First-principles data

Task: estimate the ωB97M-V//r2SCAN+rVV10 result for the reaction Ge-H* + Ru(tmm)(CO)3 → Ge-Ru(CO)3(tmm·H)* (Ru(tmm)(CO)3 = tricarbonyl(trimethylenemethane)ruthenium) on dimerized (100) face of Si0.5Ge0.5 (2×1 reconstruction, every dimer atom singly H-terminated) (slab cell with a surface area of 1.22 nm²) (remark: r2SCAN+rVV10 missed its lab check on barriers; from a constrained structure, not a true saddle; one random arrangement of the alloy).
Answer: activation barrier (from the adsorbed state) 1.63 eV and transition-state energy (relative to the separated reactants) 1.11 eV

Task: estimate the PBEsol ΔSCF on r2SCAN+rVV10 geometries result for a C atom (bonded to N and 2 C) of intact adsorbed aniline on bare Pnma-NiSi(010) (shortest cell edge along b) (at a coverage of 0.89/nm²) (remark: its lab check passed, but had no case like this; the thin slab distorts; the surface is metastable, as it has a lower form).
Answer: core-level C 1s binding energy (from the Fermi level, calibrated to one measured line) 285.69 eV